Within PBE0-D3(BJ)/SMD//B3LYP-D4, the aqueous cleavage of the Si-H bond of SiH(SiH3)2-H (a cluster model of silicon) by NH3 (3 further explicit waters, etchant at 1 mol/L, direct path with no adduct) (remark: this method missed its lab check; no saddle was found, so a constrained structure stands in for it) is found to have a Gibbs energy of the first transition state relative to the separated reactants (Si-N forms and Si-H breaks, 25 °C) of 155.5 kJ/mol.

The reaction Mo(NtBu)2(NMe2)2 → Mo(NtBu)2(NMe2)* + NMe2* (Mo(NtBu)2(NMe2)2 = bis(tert-butylimido)bis(dimethylamido)molybdenum) at a full inhibitor layer of bis(dimethylamino)dimethylsilane (bound by SiMe2(NMe2)2 → SiC4H12N* + C2H6N*; 1.3 per nm²), less one molecule per cell, on bare W(110) slab (1.48 nm² cell, gas at 10 Pa) was studied in transition-state theory on r2SCAN+rVV10 (remark: not checked against measurements; an unconfirmed saddle; the inhibitors move aside, over an unknown barrier; with estimated vibrations), where its log10 of the net rate per site in s⁻¹, ignoring competing reactions (150 °C) equals 4.2, its log10 of the net rate per site in s⁻¹, ignoring competing reactions (250 °C) equals 4.1 and its log10 of the net rate per site in s⁻¹, ignoring competing reactions (350 °C) equals 4.1.

Si on Hf's site in a stack of amorphous HfO2 between Ru(0001) electrodes (3.0 Å from the electrode's outer plane at interface 1, at a site bonded to 5 O + 3 Ru, 10.5×10¹³ per cm²) was studied in DFT-r2SCAN (remark: one site in one model; includes another atom's leaving its site), where its number of Bader electrons that the electrode gains from the defect equals -0.18, its length of the Si atom's shortest bond, to O equals 1.61 Å and its Bader charge of the Si atom equals 3.30 e.

Within DFT-r2SCAN, O_i defect in amorphous In-Ga-Zn oxide, cation ratio In:Ga:Zn = 2:3:1 (charge 0, as a peroxide ion, with O bonded to Ga at 1.93 Å, Ga at 1.96 Å, and O bonded to Ga at 2.00 Å, Ga at 2.07 Å) (remark: a learned potential made the glass) is found to have a O-O bond length of 1.474 Å, a highest harmonic wavenumber of the defect's atoms, with the host held of 864 cm-1 and a mean Bader charge of that O of -0.72 e.

Within r2SCAN+rVV10, the band of the antisymmetric C-H stretch of CH3 bonded to C (2 modes per cell) at the reacting site after the step EtSH → SEt* + H* (EtSH dissociates at a bond to H) on Ru(0001) (clean) (1.0 nm² cell) (remark: not checked against measurements; the product may have lower forms) is found to have an infrared intensity (per cell, field normal to the surface) of 7.6 km/mol.

Within B3LYP-D4/C-PCM with no outer waters, aqueous [TeO2F4]²⁻ (octahedral, singlet) is found to have a zero-point energy of 32.8 kJ/mol and a coordination number of Te of 6.

Mn substituting for Ru at the coincidence interface of RuAl(110) with N-terminated TiN(111) (one solute atom per 1.64 nm², matched at 13:21 surface cells, rotated by 11.3°, TiN strained by 1.7% and -1.2%) was studied in DFT-PBEsol (remark: not checked against measurements; an idealized interface, with no sites tried inside the TiN), where its segregation energy from a substitutional site in bulk RuAl (negative if bound) (most stable site) equals -0.74 eV.

Within HSE06 on r2SCAN geometries, the CTB on (111) in GaP in F-43m (a rotation twin, repeated every 34 Å) (remark: not checked against measurements; a shift away from the gap comes only from the repetition) is found to have a calculated band gap narrowing of 0.003 eV, a valence band edge relative to the perfect crystal's of 0.011 eV and a conduction band edge relative to the perfect crystal's of 0.009 eV.